Simulation summary

1. ZrTiGe4O12 (space group C2), neutral lithium interstitial, 36-atom host supercell, chemical potentials taken from the elemental phases: r2SCAN+D3(BJ) defect formation energy -1.8 eV
2. Ca2Pd2Cu4P5 (calcium palladium copper phosphide) (space group I4/mmm), neutral vacant calcium site, 26-atom host supercell, chemical potentials taken from the elemental phases: DFT-r2SCAN defect formation energy 3.2 eV
3. dhcp Al, neutral aluminum vacancy (site 2 of 2), 36-atom host supercell, chemical potentials taken from the elemental phases: DFT-r2SCAN defect formation energy 0.8 eV
4. SrMg8Zn4 (space group I4/mmm), neutral Sr vacancy, 52-atom cell, from the pure elements: vdW-DF-cx (remark: doubtful: it includes the strain energy of another functional's geometry) defect formation energy 2.7 eV
5. HfRu2FeC (hafnium ruthenium iron carbide) (space group P4/mmm), neutral hafnium-on-ruthenium antisite, 30-atom host supercell, chemical potentials taken from the elemental phases: DFT-r2SCAN defect formation energy 1.4 eV
6. InB4Sb5 (space group Cm), neutral vacant boron site (site 2 of 2), 30-atom host supercell, chemical potentials taken from the elemental phases: DFT-HSE06 (remark: doubtful: it includes the strain energy of another functional's geometry) defect formation energy 0.7 eV
7. Mg2MnGaN4 (magnesium manganese gallium nitride) (space group Pmn21), neutral vacant nitrogen site (site 2 of 3), 32-atom host supercell, chemical potentials taken from the elemental phases: SevenNet-0 (machine-learned potential) defect formation energy 1.4 eV
8. Sr2SnS3Se (space group Ama2), neutral vacant selenium site, 28-atom host supercell, chemical potentials taken from the elemental phases: PET-OMat-S (machine-learned potential) defect formation energy 1.5 eV
9. Ba3Zr2TiO9 (barium zirconium titanium oxide) (space group P-3m1), neutral interstitial barium, 30-atom host supercell, chemical potentials taken from the elemental phases: DFT-r2SCAN defect formation energy 8.3 eV
10. Sn2GeS2Se4 (space group P3m1), neutral fluorine interstitial, 36-atom host supercell, chemical potentials taken from the elemental phases: optB86b-vdW (remark: doubtful: it includes the strain energy of another functional's geometry) defect formation energy -2.3 eV
11. Ir-Cu-Al compound IrCu2Al3 (space group P4/mmm), neutral aluminum-on-iridium antisite, 24-atom host supercell, chemical potentials taken from the elemental phases: DFT-HSE06 (remark: doubtful: it includes the strain energy of another functional's geometry) defect formation energy 2.9 eV
12. CdHgZnS3 (cadmium mercury zinc sulfide) (space group Pmm2), neutral cadmium-on-zinc antisite (site 1 of 2), 24-atom host supercell, chemical potentials taken from the elemental phases: DFT-PBEsol defect formation energy 0.4 eV
13. InAl3P4 (indium aluminum phosphide) (space group P-4m2), neutral interstitial phosphorus, 64-atom host supercell, chemical potentials taken from the elemental phases: DFT-PBEsol defect formation energy 3.0 eV
14. W-Pd-Zn compound WPd6Zn (space group P4/mmm), neutral palladium-on-tungsten antisite, 32-atom host supercell, chemical potentials taken from the elemental phases: MS1 (remark: doubtful: it includes the strain energy of another functional's geometry) defect formation energy 0.3 eV
15. Zn6Se5Te (space group Cm), neutral Se vacancy (site 1 of 5), 36-atom cell, from the pure elements: r2SCAN+D4+SOC (remark: doubtful: it includes the strain energy of another functional's geometry) defect formation energy 3.9 eV
16. Nb-Ru compound Nb2Ru (space group P-3m1), neutral vacant niobium site (next to 3 Nb and 5 Ru), Ru-rich case, periodic cell with 54 atoms: DFT (LDA) (remark: doubtful: it includes the strain energy of another functional's geometry) defect formation energy 3.2 eV
17. Ca2GaAl2 (space group C2/m), neutral Ca vacancy (15-fold site), 30-atom cell, from the pure elements: PBEsol+D3 (remark: doubtful: it includes the strain energy of another functional's geometry) defect formation energy 2.8 eV
18. Zr3SSe4Te (space group P3m1), neutral selenium-on-tellurium antisite, 36-atom host supercell, chemical potentials taken from the elemental phases: DFT-r2SCAN (remark: doubtful: it includes the strain energy of another functional's geometry) defect formation energy -0.8 eV
19. Zr3S4Se2 (space group P-3m1), neutral S vacancy (site 1 of 2), 36-atom cell, from the pure elements: rVV10 defect formation energy 4.0 eV
20. VPO4F (space group P-1), neutral P-on-V antisite (site 2 of 2), 28-atom cell, from the pure elements: DFT-HSE06 (remark: doubtful: it includes the strain energy of another functional's geometry) defect formation energy 3.4 eV
21. Au-Ag-In-Sn compound AuAg12In2Sn (space group P4mm), neutral interstitial gold, 32-atom host supercell, chemical potentials taken from the elemental phases: N12 (remark: doubtful: it includes the strain energy of another functional's geometry) defect formation energy 2.4 eV
22. ScMnRuSi2 (scandium manganese ruthenium silicide) (space group I-4m2), neutral vacant silicon site, 25-atom host supercell, chemical potentials taken from the elemental phases: DFT-HSE06 (remark: doubtful: it includes the strain energy of another functional's geometry) defect formation energy 3.0 eV
23. In2Ga2Al3P7 (indium gallium aluminum phosphide) (space group P1), neutral phosphorus-on-indium antisite (site 1 of 2), 28-atom host supercell, chemical potentials taken from the elemental phases: DFT-PBEsol defect formation energy 2.1 eV
24. Mo3S3I (space group R-3), neutral interstitial sulfur, 28-atom host supercell, chemical potentials taken from the elemental phases: vdW-DF-C09 (remark: doubtful: it includes the strain energy of another functional's geometry) defect formation energy 1.4 eV
25. Y-Ir-Ga compound Y2Ir3Ga (space group R-3m), neutral yttrium-on-gallium antisite, 48-atom host supercell, chemical potentials taken from the elemental phases: optB88-vdW (remark: doubtful: it includes the strain energy of another functional's geometry) defect formation energy 1.6 eV
26. Ga4Al2AsSb5 (space group P1), neutral gallium-on-aluminum antisite (next to 4 Sb), 36-atom host supercell, chemical potentials taken from the elemental phases: optB88-vdW (remark: doubtful: it includes the strain energy of another functional's geometry) defect formation energy 0.2 eV
27. Sc3C2Sb (space group P63/mmc), neutral vacant scandium site (3-fold site), 36-atom host supercell, chemical potentials taken from the elemental phases: PET-OMat-S (machine-learned potential) defect formation energy 5.8 eV
28. HfSnS4 (hafnium tin sulfide) (space group P-3m1), neutral vacant sulfur site (site 2 of 4), 36-atom host supercell, chemical potentials taken from the elemental phases: MS1 (remark: doubtful: it includes the strain energy of another functional's geometry) defect formation energy 3.8 eV
29. Ba2Lu2O5 (space group Ima2), neutral Ba vacancy, 36-atom cell, from the pure elements: MACE-MPA-0+D3(BJ) (machine-learned potential) defect formation energy 7.4 eV
30. Ta2Si (tantalum silicide) (space group Pnma), neutral silicon-on-tantalum antisite (9-fold site), Si-rich case, periodic cell with 24 atoms: DFT-PBEsol defect formation energy 1.4 eV
31. Cd5ZnSe5Te (space group P3), neutral vacant cadmium site (site 1 of 3), 36-atom host supercell, chemical potentials taken from the elemental phases: MACE-MPA-0+D3(BJ) (machine-learned potential) defect formation energy 1.7 eV
32. Ba2ZrFeO6 (barium zirconium iron oxide) (space group I4/mmm), neutral vacant barium site, 30-atom host supercell, chemical potentials taken from the elemental phases: GAM (remark: doubtful: it includes the strain energy of another functional's geometry) defect formation energy 7.1 eV